crystal	system	theory	remark	activation energy Ea [eV]	backward barrier from the adsorbed product state [eV]
(111) surface of silicon with one Cl atop every top-layer Si atom	etch step (*Si)SiCl3 + *Si-Cl → *Si-*Si + SiCl4(g), where the two that stay were already bonded before the step (SiCl4 leaving, with a neighbour's Cl; once the site has reacted with 2 HCl), cell area 1.15 nm²	RPBE//r2SCAN+rVV10	r2SCAN+rVV10 missed its lab check on barriers; includes the strain of a crowded layer	-0.21	1.55